Relaxed structures from a DFT study of Bi on Ge's site at the 90° Shockley partial in Ge (Fd-3m)

They can include metastable forms and reference structures, such as a clean host or a free molecule. Learned potentials proposed many of the starting structures, and made any amorphous part.

The defect in the dipole's cell (BiGe575, charge -1), relaxed in r2SCAN:
576
Lattice="19.6782 -19.7375 0.0104 21.9969 19.7375 -0.0297 0 0 16.0607" pbc="T T T"
Ge 20.504 -16.859 0.024
Ge 22.783 -16.024 0.019
Ge 15.735 -13.571 0.021
Ge 22.69 -13.569 0.013
Ge 18.052 -12.74 0.02
Ge 24.966 -12.709 0.008
Ge 11.008 -10.308 0.021
Ge 18.021 -10.272 0.013
Ge 24.931 -10.272 0.004
Ge 20.342 -9.451 0.01
Ge 20.372 -6.989 0.009
Ge 29.526 -6.29 0.013
Ge 15.73 -6.16 0.004
Ge 22.695 -6.163 0.003
Ge 8.612 -6.147 0.012
Ge 29.562 -3.878 0.017
Ge 8.528 -3.67 0.002
Ge 15.833 -3.69 0.004
Ge 22.802 -3.703 0.004
Ge 36.29 -3.749 0.033
Ge 3.829 -2.878 0.026
Ge 18.205 -2.879 0.002
Ge 25.126 -2.868 -0.005
Ge 18.517 -0.426 0.009
Ge 38.246 -0.425 0.009
Ge 1.139 0.414 0.044
Ge 20.85 0.418 -0.01
Ge 35.515 2.809 0.016
Ge 7.675 2.916 -0.002
Ge 21.152 2.871 0.001
Ge 14.359 3.019 0.017
Ge 30.628 3.517 0.019
Ge 23.501 3.699 0
Ge 37.818 3.697 0.006
Ge 16.661 3.766 0.002
Ge 30.661 6.04 0.002
Ge 16.722 6.203 0.003
Ge 23.612 6.162 -0.001
Ge 33.004 6.92 -0.001
Ge 19.026 7.011 -0.003
Ge 25.956 6.969 0.001
Ge 25.983 9.439 -0.001
Ge 19.045 9.46 0.001
Ge 14.454 10.265 0.015
Ge 21.35 10.286 -0.006
Ge 28.318 10.254 0.009
Ge 14.424 12.701 0.043
Ge 21.311 12.744 -0.005
Ge 28.29 12.734 -0.002
Ge 16.703 13.545 0.002
Ge 23.618 13.566 -0.008
Ge 23.522 16.026 -0.006
Ge 18.875 16.85 0
Ge 31.874 -3.192 0.059
Ge 3.503 -0.413 0.089
Ge 35.89 0.345 0.095
Ge 7.953 0.448 0.076
Ge 13.921 0.642 0.275
Ge 11.604 0.649 1.308
Ge 11.044 3.002 1.843
Ge 12.197 -6.086 1.946
Ge 12.233 -3.58 1.877
Ge 8.718 7.068 1.938
Ge 17.047 -16.858 2.033
Ge 19.339 -16.016 2.032
Ge 19.237 -13.558 2.024
Ge 26.126 -13.528 2.001
Ge 14.512 -12.793 2.028
Ge 21.538 -12.732 2.018
Ge 14.506 -10.298 2.016
Ge 21.502 -10.274 2.014
Ge 28.378 -10.249 1.981
Ge 16.843 -9.462 2.023
Ge 30.696 -9.498 2.003
Ge 9.84 -9.443 2.028
Ge 23.804 -9.439 2.013
Ge 30.686 -7.082 2.007
Ge 16.875 -6.983 2.024
Ge 23.83 -6.986 2.011
Ge 9.844 -6.932 2.015
Ge 19.219 -6.169 2.019
Ge 26.138 -6.167 1.999
Ge 5.034 -3.689 2.038
Ge 19.325 -3.702 2.022
Ge 26.242 -3.709 1.996
Ge 21.672 -2.874 2.01
Ge 28.556 -2.899 2.017
Ge 7.356 -2.827 2.047
Ge 14.676 -2.818 1.989
Ge 35.206 -2.829 2.033
Ge 21.934 -0.416 2.008
Ge 28.833 -0.417 1.999
Ge 34.492 -0.438 2.013
Ge 17.486 0.423 2.038
Ge 24.292 0.41 1.968
Ge 39.373 0.414 2.002
Ge 4.266 2.885 2.02
Ge 17.718 2.881 2.014
Ge 24.65 2.859 2
Ge 34.204 3.53 2.028
Ge 27.051 3.638 1.995
Ge 20.039 3.708 2.01
Ge 6.511 3.767 1.984
Ge 13.273 3.898 1.997
Ge 34.172 6.046 2.007
Ge 27.13 6.12 1.999
Ge 20.146 6.166 2.005
Ge 13.3 6.304 2.007
Ge 29.5 6.899 2.025
Ge 15.609 7.039 2.009
Ge 22.467 6.996 2.003
Ge 29.511 9.41 2.009
Ge 15.61 9.467 2.016
Ge 22.499 9.458 2.003
Ge 17.901 10.29 2.006
Ge 24.822 10.28 2.002
Ge 17.859 12.735 2.007
Ge 24.794 12.747 2.002
Ge 20.148 13.565 2.002
Ge 27.116 13.579 2.004
Ge 20.046 16.016 2
Ge 22.328 16.85 1.998
Ge 22.021 19.313 2.005
Ge 32.959 -6.228 2.073
Ge 32.986 -3.787 2.131
Ge 15.174 -0.386 2.084
Ge 4.676 0.434 2.096
Ge 31.76 2.752 2.11
Ge 7.089 -0.355 2.201
Ge 31.257 0.33 2.472
Ge 11.742 -0.357 3.611
Ge 11.13 -2.766 3.912
Ge 35.923 0.358 3.864
Ge 9.889 3.854 3.864
Ge 9.875 6.277 3.921
Ge 20.515 -16.852 4.039
Ge 22.793 -16.011 4.037
Ge 15.743 -13.576 4.029
Ge 22.693 -13.56 4.027
Ge 18.058 -12.743 4.03
Ge 24.979 -12.729 4.018
Ge 11.006 -10.308 4.032
Ge 18.026 -10.278 4.026
Ge 24.939 -10.285 4.015
Ge 20.346 -9.456 4.022
Ge 27.231 -9.465 3.995
Ge 13.335 -9.431 4.013
Ge 20.376 -6.996 4.021
Ge 27.231 -7.039 4.004
Ge 13.349 -6.926 3.989
Ge 29.54 -6.307 4.005
Ge 22.694 -6.165 4.018
Ge 8.682 -6.058 4.032
Ge 15.711 -6.132 4.029
Ge 29.556 -3.903 4.007
Ge 22.8 -3.708 4.013
Ge 36.317 -3.744 4.014
Ge 15.785 -3.65 4.037
Ge 8.67 -3.536 4.026
Ge 3.8 -2.887 4.035
Ge 18.178 -2.864 4.031
Ge 25.122 -2.888 4.003
Ge 3.478 -0.422 4.042
Ge 25.328 -0.43 4
Ge 38.277 -0.421 4.011
Ge 1.15 0.422 4.022
Ge 20.843 0.42 4.043
Ge 27.64 0.37 3.957
Ge 28.165 2.8 4.037
Ge 35.531 2.811 4.015
Ge 14.294 2.908 3.981
Ge 21.158 2.873 4.016
Ge 7.624 3.015 4.018
Ge 16.606 3.712 4.016
Ge 23.508 3.703 4.005
Ge 37.83 3.697 4.006
Ge 16.7 6.166 4.014
Ge 23.621 6.169 4.006
Ge 33.002 6.92 4.016
Ge 19.009 6.988 4.011
Ge 25.967 6.981 3.999
Ge 12.164 7.069 4.014
Ge 19.035 9.441 4.008
Ge 12.157 9.487 4.019
Ge 26.002 9.46 4.003
Ge 14.465 10.26 4.025
Ge 21.339 10.274 4.011
Ge 28.343 10.289 4.007
Ge 14.444 12.686 4.042
Ge 21.303 12.731 4.008
Ge 28.338 12.787 4.003
Ge 16.715 13.55 4.017
Ge 23.607 13.555 4.008
Ge 23.503 16.013 4.004
Ge 18.901 16.852 4.012
Ge 18.48 -0.41 4.092
Ge 14.035 0.445 4.064
Ge 30.619 3.559 4.127
Ge 30.647 6.069 4.075
Ge 31.787 -3.01 4.155
Ge 8.057 0.627 4.304
Ge 31.257 -0.673 4.757
Ge 10.364 0.641 5.347
Ge 28.915 -0.64 5.76
Ge 10.924 2.982 5.873
Ge 17.037 -16.86 6.05
Ge 19.335 -16.023 6.049
Ge 19.233 -13.564 6.041
Ge 26.126 -13.51 6.04
Ge 14.559 -12.74 6.033
Ge 21.535 -12.738 6.038
Ge 14.529 -10.263 6.019
Ge 21.496 -10.282 6.033
Ge 28.388 -10.256 5.998
Ge 23.799 -9.455 6.023
Ge 30.688 -9.458 6.031
Ge 9.837 -9.445 6.039
Ge 16.861 -9.446 6.03
Ge 16.89 -6.977 6.026
Ge 23.817 -7.007 6.025
Ge 30.684 -7.036 6.035
Ge 9.842 -6.939 6.037
Ge 19.23 -6.166 6.027
Ge 26.123 -6.201 6.014
Ge 12.191 -6.092 6.013
Ge 26.182 -3.764 6.017
Ge 5.017 -3.711 6.03
Ge 19.339 -3.705 6.025
Ge 12.219 -3.589 5.988
Ge 28.487 -3.022 5.998
Ge 21.684 -2.873 6.022
Ge 35.188 -2.904 6.02
Ge 7.318 -2.824 6.022
Ge 21.961 -0.419 6.037
Ge 34.978 -0.425 5.953
Ge 24.288 0.426 6.017
Ge 39.423 0.421 5.999
Ge 4.274 2.899 6.033
Ge 17.703 2.873 6.028
Ge 24.63 2.877 6.02
Ge 13.235 3.742 5.998
Ge 20.034 3.701 6.021
Ge 27.006 3.687 6.014
Ge 34.332 3.667 6.031
Ge 6.523 3.793 6.045
Ge 34.236 6.141 6.021
Ge 13.271 6.187 6.004
Ge 20.143 6.163 6.019
Ge 27.109 6.157 6.019
Ge 8.735 7.049 5.956
Ge 15.576 6.994 6.02
Ge 22.468 6.986 6.016
Ge 29.464 6.965 6.041
Ge 15.596 9.434 6.027
Ge 22.498 9.449 6.015
Ge 29.496 9.452 6.026
Ge 17.896 10.258 6.015
Ge 24.821 10.266 6.014
Ge 17.866 12.702 6.008
Ge 24.789 12.733 6.011
Ge 20.151 13.557 6.017
Ge 27.108 13.56 6.01
Ge 20.062 16.012 6.013
Ge 22.345 16.852 6.018
Ge 22.086 19.324 6.023
Ge 32.985 -6.262 6.066
Ge 32.971 -3.841 6.103
Ge 14.63 -2.815 6.07
Ge 6.808 -0.385 6.13
Ge 4.507 0.431 6.073
Ge 17.311 0.43 6.102
Ge 32.007 2.795 6.117
Ge 14.887 -0.347 6.207
Ge 32.686 0.391 6.395
Ge 10.227 -0.39 7.624
Ge 27.899 0.349 7.836
Ge 10.85 -2.803 7.919
Ge 9.89 3.841 7.913
Ge 15.74 -13.565 8.049
Ge 22.703 -13.556 8.044
Ge 18.058 -12.735 8.049
Ge 24.98 -12.69 8.039
Ge 11.008 -10.297 8.05
Ge 18.024 -10.268 8.043
Ge 24.951 -10.248 8.034
Ge 13.345 -9.454 8.028
Ge 20.345 -9.448 8.04
Ge 27.252 -9.43 8.006
Ge 13.376 -6.966 8.004
Ge 20.374 -6.986 8.039
Ge 27.272 -6.99 8.021
Ge 15.73 -6.159 8.035
Ge 22.698 -6.161 8.033
Ge 29.581 -6.191 8.039
Ge 8.611 -6.144 8.042
Ge 36.33 -3.789 8.005
Ge 8.527 -3.668 8.032
Ge 15.833 -3.689 8.035
Ge 22.801 -3.7 8.034
Ge 29.618 -3.745 8.043
Ge 18.205 -2.877 8.034
Ge 25.131 -2.876 8.022
Ge 18.517 -0.424 8.045
Ge 25.487 -0.428 7.954
Ge 38.363 -0.431 8.013
Ge 20.851 0.42 8.03
Ge 36.052 0.372 7.974
Ge 28.204 2.813 7.978
Ge 35.535 2.814 8.045
Ge 7.674 2.916 8.029
Ge 21.15 2.873 8.033
Ge 14.357 3.017 8.046
Ge 30.622 3.592 8.036
Ge 23.499 3.703 8.031
Ge 37.836 3.706 8.036
Ge 16.659 3.766 8.031
Ge 30.649 6.093 8.028
Ge 16.722 6.202 8.028
Ge 23.608 6.165 8.03
Ge 9.866 6.263 7.965
Ge 33.001 6.935 8.022
Ge 12.165 7.036 8.005
Ge 19.026 7.011 8.027
Ge 25.951 6.973 8.031
Ge 25.981 9.444 8.029
Ge 12.161 9.457 8.01
Ge 19.047 9.46 8.027
Ge 14.463 10.248 8.038
Ge 21.352 10.283 8.024
Ge 28.313 10.264 8.035
Ge 21.317 12.738 8.023
Ge 28.287 12.741 8.026
Ge 16.725 13.513 8.012
Ge 23.623 13.563 8.023
Ge 23.528 16.022 8.024
Ge 18.905 16.837 8.019
Ge 20.52 -16.852 8.057
Ge 22.797 -16.014 8.052
Ge 31.934 -2.986 8.141
Ge 3.834 -2.88 8.057
Ge 3.526 -0.413 8.129
Ge 1.176 0.422 8.087
Ge 7.949 0.447 8.107
Ge 14.442 12.677 8.06
Ge 13.917 0.64 8.306
Ge 32.515 -0.642 8.649
Ge 11.601 0.649 9.339
Ge 34.794 -0.63 9.8
Ge 12.232 -3.577 9.908
Ge 11.042 3.001 9.873
Ge 26.127 -13.527 10.032
Ge 21.542 -12.729 10.049
Ge 14.503 -10.298 10.044
Ge 21.506 -10.272 10.044
Ge 28.377 -10.248 10.011
Ge 30.691 -9.497 10.026
Ge 23.808 -9.436 10.042
Ge 30.684 -7.079 10.03
Ge 23.835 -6.985 10.04
Ge 9.843 -6.926 10.045
Ge 19.219 -6.168 10.049
Ge 26.144 -6.165 10.029
Ge 12.197 -6.082 9.976
Ge 26.236 -3.711 10.03
Ge 35.23 -3.023 10.036
Ge 21.676 -2.873 10.042
Ge 14.676 -2.816 10.02
Ge 21.969 -0.417 10.03
Ge 28.759 -0.442 9.961
Ge 24.348 0.407 9.987
Ge 39.405 0.422 10.031
Ge 17.717 2.884 10.044
Ge 24.659 2.861 10.025
Ge 34.179 3.524 10.034
Ge 27.055 3.641 10.02
Ge 20.038 3.711 10.042
Ge 6.513 3.768 10.016
Ge 13.272 3.896 10.027
Ge 34.162 6.049 10.027
Ge 27.13 6.126 10.026
Ge 20.144 6.169 10.038
Ge 13.301 6.3 10.036
Ge 15.612 7.029 10.037
Ge 22.465 6.997 10.037
Ge 8.718 7.068 9.968
Ge 29.505 9.432 10.038
Ge 15.617 9.454 10.041
Ge 22.498 9.459 10.037
Ge 17.906 10.283 10.036
Ge 24.821 10.28 10.035
Ge 17.868 12.726 10.035
Ge 24.794 12.747 10.037
Ge 20.156 13.556 10.032
Ge 27.116 13.578 10.038
Ge 20.057 16.006 10.027
Ge 22.336 16.847 10.029
Ge 22.045 19.312 10.041
Ge 17.059 -16.854 10.061
Ge 19.35 -16.012 10.063
Ge 19.241 -13.555 10.054
Ge 14.508 -12.796 10.054
Ge 16.841 -9.463 10.053
Ge 9.839 -9.435 10.057
Ge 16.875 -6.983 10.054
Ge 32.978 -6.303 10.1
Ge 32.974 -3.887 10.133
Ge 5.034 -3.691 10.073
Ge 19.327 -3.7 10.053
Ge 28.548 -2.909 10.055
Ge 7.356 -2.828 10.08
Ge 15.172 -0.385 10.115
Ge 4.682 0.435 10.138
Ge 17.482 0.426 10.069
Ge 31.705 2.773 10.105
Ge 4.27 2.886 10.054
Ge 29.489 6.932 10.051
Ge 7.092 -0.356 10.238
Ge 31.055 0.37 10.27
Ge 11.739 -0.357 11.642
Ge 11.129 -2.766 11.944
Ge 35.824 0.35 11.891
Ge 9.889 3.851 11.895
Ge 24.979 -12.728 12.049
Ge 24.939 -10.283 12.046
Ge 27.231 -9.462 12.026
Ge 13.336 -9.428 12.043
Ge 20.377 -6.996 12.049
Ge 27.233 -7.033 12.037
Ge 13.351 -6.924 12.019
Ge 29.543 -6.3 12.031
Ge 22.696 -6.164 12.046
Ge 29.576 -3.891 12.041
Ge 22.805 -3.706 12.044
Ge 25.128 -2.88 12.038
Ge 25.377 -0.424 12.034
Ge 38.222 -0.432 11.977
Ge 27.715 0.36 12.015
Ge 35.497 2.823 12.02
Ge 14.294 2.908 12.012
Ge 21.163 2.873 12.044
Ge 7.625 3.013 12.05
Ge 16.606 3.713 12.048
Ge 23.514 3.699 12.034
Ge 37.818 3.684 12.026
Ge 16.699 6.167 12.048
Ge 23.622 6.166 12.037
Ge 9.874 6.274 11.95
Ge 33.003 6.928 12.043
Ge 19.007 6.991 12.045
Ge 25.969 6.977 12.033
Ge 12.162 7.066 12.04
Ge 19.033 9.445 12.046
Ge 12.155 9.482 12.043
Ge 26.002 9.457 12.036
Ge 21.338 10.274 12.046
Ge 28.343 10.288 12.045
Ge 21.301 12.732 12.046
Ge 28.338 12.786 12.04
Ge 23.605 13.555 12.042
Ge 23.499 16.013 12.041
Ge 18.908 16.847 12.034
Ge 20.514 -16.853 12.073
Ge 22.793 -16.011 12.069
Ge 15.732 -13.584 12.056
Ge 22.692 -13.56 12.058
Ge 18.052 -12.75 12.058
Ge 11.008 -10.302 12.059
Ge 18.023 -10.283 12.055
Ge 20.344 -9.459 12.051
Ge 8.682 -6.059 12.065
Ge 15.713 -6.13 12.06
Ge 36.338 -3.772 12.074
Ge 15.787 -3.648 12.066
Ge 8.67 -3.537 12.059
Ge 31.82 -3.013 12.126
Ge 3.798 -2.888 12.07
Ge 18.18 -2.863 12.061
Ge 3.473 -0.423 12.082
Ge 18.49 -0.408 12.115
Ge 1.141 0.421 12.069
Ge 14.033 0.446 12.095
Ge 20.858 0.418 12.062
Ge 28.167 2.807 12.065
Ge 30.598 3.605 12.131
Ge 30.642 6.098 12.088
Ge 14.471 10.228 12.055
Ge 14.456 12.644 12.073
Ge 16.721 13.523 12.053
Ge 8.059 0.626 12.338
Ge 31.282 -0.638 12.496
Ge 10.365 0.641 13.38
Ge 29.002 -0.641 13.868
Ge 10.926 2.983 13.904
Ge 14.532 -10.258 14.048
Ge 28.382 -10.265 14.026
Ge 26.12 -6.193 14.045
Ge 12.191 -6.093 14.044
Ge 12.22 -3.59 14.018
Ge 28.51 -3.028 14.043
Ge 35.004 -0.464 14.03
Ge 24.298 0.42 14.044
Ge 39.315 0.403 14.032
Ge 32.772 0.494 13.986
Ge 13.235 3.744 14.029
Ge 20.037 3.7 14.05
Ge 13.27 6.189 14.035
Ge 34.243 6.159 14.049
Ge 8.732 7.042 13.984
Ge 22.469 6.984 14.047
Ge 22.498 9.447 14.048
Ge 24.822 10.264 14.046
Ge 24.788 12.732 14.044
Ge 27.107 13.558 14.045
Ge 22.018 19.32 14.044
Ge 17.013 -16.866 14.077
Ge 19.317 -16.033 14.076
Ge 19.223 -13.571 14.071
Ge 26.123 -13.514 14.07
Ge 14.564 -12.734 14.064
Ge 21.528 -12.744 14.067
Ge 21.492 -10.285 14.062
Ge 9.839 -9.45 14.072
Ge 23.795 -9.456 14.053
Ge 30.683 -9.471 14.055
Ge 16.864 -9.443 14.06
Ge 30.672 -7.053 14.06
Ge 16.892 -6.975 14.055
Ge 23.816 -7.005 14.054
Ge 9.844 -6.943 14.068
Ge 32.981 -6.298 14.077
Ge 19.233 -6.165 14.056
Ge 32.962 -3.885 14.078
Ge 5.016 -3.713 14.064
Ge 19.342 -3.704 14.054
Ge 26.193 -3.75 14.051
Ge 21.688 -2.873 14.052
Ge 35.174 -2.934 14.065
Ge 7.317 -2.825 14.054
Ge 14.631 -2.815 14.1
Ge 21.97 -0.42 14.057
Ge 4.507 0.43 14.107
Ge 17.315 0.43 14.127
Ge 32.008 2.849 14.077
Ge 4.272 2.897 14.065
Ge 17.705 2.874 14.058
Ge 24.634 2.871 14.05
Ge 27.011 3.677 14.053
Ge 34.337 3.692 14.061
Ge 6.521 3.789 14.076
Ge 27.113 6.147 14.05
Ge 20.143 6.162 14.05
Ge 29.471 6.947 14.082
Ge 15.575 6.994 14.057
Ge 15.593 9.434 14.071
Ge 29.5 9.439 14.062
Ge 17.891 10.265 14.056
Ge 17.856 12.712 14.063
Ge 20.141 13.565 14.052
Ge 20.048 16.022 14.058
Ge 22.332 16.854 14.051
Ge 6.808 -0.386 14.163
Ge 14.89 -0.346 14.234
Ge 10.231 -0.391 15.656
Ge 10.851 -2.804 15.95
Ge 27.849 0.321 15.918
Ge 9.891 3.842 15.944
Ge 27.227 -9.468 16.036
Ge 13.376 -6.97 16.034
Bi 31.319 -0.576 15.974
Ge 25.445 -0.417 16.021
Ge 28.188 2.784 16.024
Ge 9.866 6.264 15.995
Ge 12.165 7.038 16.036
Ge 12.158 9.459 16.041
Ge 13.345 -9.459 16.059
Ge 27.225 -7.042 16.051
